Calculated properties

With HISS, we obtain for the (10-10) surface of Hf4In2BN (P-3m1) (8.6 Å film) (remark: doubtful: it includes the strain energy of another functional's geometry) an E_surf of 2.44 J/m^2. With M06-SX, we obtain for orthorhombic BiO₂Sb₃Sr₈ (Amm2, orthorhombic) (remark: doubtful: it includes the strain energy of another functional's geometry) an E_mix (ref. Sr₄Bi₂O and Sr₄Sb₂O, both I4/mmm) of 0.914 meV per atom. With DFT-r2SCAN, we obtain for the (010) surface of Co2V2O7 (C2/m) (8.5 Å film) (remark: doubtful: the cell isn't fully relaxed) a conduction band minimum below the vacuum level of 5.01 eV. Calculations on the monoclinic BeBr₃Tl (001) surface (C2/m, monoclinic) (film thickness 10.8 Å) with GAM yield a computed band gap of 3.66 eV. With r²SCAN-L, we obtain for a neutral Ni-on-Fe antisite in Hf3Fe2Ni (P4/mmm) (24-atom cell, from the pure elements) (remark: doubtful: it includes the strain energy of another functional's geometry) a formation energy E_f of -0.20 eV. Calculations on Ti substituting for Hf in HfCoAl2 (P4/mmm) (1 in 8) with HSE12s (remark: doubtful) yield a total spin magnetic moment of the cell of 15.43 Bohr magnetons. Calculations on orthorhombic Pd₃PtSi₄Sr₂ (C222, orthorhombic) with DFT-r2SCAN yield a density of electronic states g(E) within roughly 0.4 eV on either side of the Fermi level of 0.444 states/eV per atom. Calculations on the (001) surface of TlFeBr4 (Pnna) (10.1 Å film) with DFT-r2SCAN (remark: not the ground state) yield a magnetic moment per atom of 0.83 Bohr magnetons per atom. With SCAN, we obtain for substitutional Cd on the Ge site in trigonal As₂Ge₂Te₅ (P3̄m1, trigonal) (1/8 substitution) (remark: doubtful: it includes the strain energy of another functional's geometry) a ΔE_sub of -0.42 eV. Calculations on tetragonal Ga₄Pd₃Y (P4/mmm, tetragonal) with SG4 yield a density of electronic states g(E) within roughly 0.4 eV on either side of the Fermi level of 0.478 states/eV per atom. With DFT-PBEsol, we obtain for monoclinic CaSn₂SrZn₂ (C2/m, monoclinic) a cell volume per atom of 25.1 Å3/atom. Calculations on hexagonal Al₃CuSi₂Zr₃ (P6̄2m, hexagonal) with DFT-HSE06 yield a density of electronic states g(E) within roughly 0.2 eV on either side of the Fermi level of 0.240 states/eV per atom.